gas-phase reaction InH2(vinyl) → InH2 + vinyl | PBE0-D3(BJ) | R(In-C_LG) in the reactant, LG = leaving group 2.136 Å | total Wiberg-Mayer bond index to the leaving ligand 0.88 | relaxed force constant of the cleaved bond, before cleavage 208 N/m | QTAIM charge of the leaving ligand in the reactant -0.42 e | electronic dissociation energy to unrelaxed fragments 328 kJ mol⁻¹
gas-phase reaction InMeCl2 → InCl2 + Me | PBE0-D3(BJ) | R(In-C_LG) in the reactant, LG = leaving group 2.126 Å | total Wiberg-Mayer bond index to the leaving ligand 0.88 | relaxed force constant of the cleaved bond, before cleavage 205 N/m | QTAIM charge of the leaving ligand in the reactant -0.26 e | electronic dissociation energy to unrelaxed fragments 296 kJ mol⁻¹
gas-phase reaction InMe2(nBu) → InMe2 + nBu | PBE0-D3(BJ) | R(In-C_LG) in the reactant, LG = leaving group 2.178 Å | total Wiberg-Mayer bond index to the leaving ligand 0.82 | relaxed force constant of the cleaved bond, before cleavage 176 N/m | QTAIM charge of the leaving ligand in the reactant -0.39 e | electronic dissociation energy to unrelaxed fragments 284 kJ mol⁻¹
gas-phase reaction InMe2(CH2Ph) → InMe2 + CH2Ph | PBE0-D3(BJ) | R(In-C_LG) in the reactant, LG = leaving group 2.198 Å | total Wiberg-Mayer bond index to the leaving ligand 0.74 | relaxed force constant of the cleaved bond, before cleavage 164 N/m | QTAIM charge of the leaving ligand in the reactant -0.45 e | electronic dissociation energy to unrelaxed fragments 264 kJ mol⁻¹
gas-phase reaction InPhCl2 → InCl2 + Ph | PBE0-D3(BJ) | R(In-C_LG) in the reactant, LG = leaving group 2.110 Å | total Wiberg-Mayer bond index to the leaving ligand 0.85 | relaxed force constant of the cleaved bond, before cleavage 223 N/m | QTAIM charge of the leaving ligand in the reactant -0.28 e | electronic dissociation energy to unrelaxed fragments 307 kJ mol⁻¹